Formula & Case & Theory & Result \\
\hline
gaseous GaMe3(NMe3) & - & PBE0-D3(BJ) & Ga-C internuclear separation (center-ligand) 1.986 Å; Ga-N internuclear separation (center-ligand) 2.201 Å; IAO net atomic charge on the central gallium atom 0.81 e; Bader charge of the central Ga atom 1.37 e \\
gaseous GaMe2(PH3) & name: dimethyl(phosphine)gallium & ωB97X-D3(BJ) & central atom–ligand distance d(Ga–C) 1.995 Å; d(Ga–P) 2.502 Å; C–Ga–C angle 120 °; minimum bond angle θ(C–Ga–P) 103 °; widest C–Ga–P angle 104 ° \\
gaseous Ga(CH2tBu)Cl2⁻ & doublet, anion of: dichloro(neopentyl)gallium & ωB97X-D3(BJ) & central atom–ligand distance d(Ga–C) 2.026 Å; central atom–ligand distance d(Ga–Cl) 2.290 Å; minimum bond angle θ(C–Ga–Cl) 105 °; widest C–Ga–Cl angle 107 °; Cl–Ga–Cl angle 105 ° \\
reaction of Ga(CH$_3$)$_3$ with SiHCl$_3$ to form Ga(SiCl$_3$)(CH$_3$)$_2$ and CH$_4$ in the gas phase & - & ωB97X-D3(BJ) & length of the first reactant's gallium–carbon bond undergoing reaction 1.97 Å; Ga-C Mayer BO (reacting bond, reactant 1) 1.03; Ga Hirshfeld charge (first reactant) 0.52 e; length of the reacting H–Si bond in the second reactant 1.47 Å; H–Si Mayer bond order in the second reactant (reacting bond) 0.94 \\